Simulation summary

[r²SCAN] (101) GeSiB₅ surface in P2₁/c (remark: may be polar): surface energy per unit area = 2.5 J/m2
[r2SCAN+rVV10] (010) ReRbO₄ surface in Pbcn: surface energy per unit area = 0.2 J/m2
[r²SCAN] (21̄1̄2) Sc₆Na₂S₉ surface in P3̄1m: surface energy per unit area = 0.5 J/m2
[r²SCAN] (010) AlCu₄Ca surface in Cmmm: surface energy per unit area = 1.3 J/m2
[r²SCAN] (101) trirutile MnSb₂O₆ surface: surface energy per unit area = 1.4 J/m2
[r²SCAN] (202̄1) Al₆Re₃ScB₂ surface in P6/mmm: surface energy per unit area = 1.3 J/m2
[r2SCAN+rVV10] (110) OsRuTa₂ surface in Fm3̄m: surface energy per unit area = 2.5 J/m2
[r²SCAN] (010) CaSr₂Li₄Ge₂N₆ surface in Cm: surface energy per unit area = 1.0 J/m2
[r²SCAN] (112̄2) AlSi₁₀C₁₂P surface in P3 (remark: may be polar): surface energy per unit area = 3.4 J/m2
[r²SCAN] (110) TiAlSbO₆ surface in P4₂nm: surface energy per unit area = 1.1 J/m2
[r²SCAN] NbGaAlGe in I-4m2, (112) surface: surface energy per unit area = 0.5 J/m2
[r²SCAN] (101̄0) C14 Ir₂Mg surface: surface energy per unit area = 2.0 J/m2
[r2SCAN+rVV10] In2SnBi in P4mm, (102) surface: surface energy per unit area = 0.4 J/m2
[r2SCAN+rVV10] (112̄3) Cd₂MgAs₆O₁₈ surface in R3̄m: surface energy per unit area = 1.1 J/m2
[r2SCAN+rVV10] (311) TaAu₃Se₄ surface in P4̄3m (remark: may be polar): surface energy per unit area = 0.6 J/m2
[r2SCAN+rVV10] Cs3Sc8Zr4O8N8 in P321, (0001) surface: surface energy per unit area = 0.2 J/m2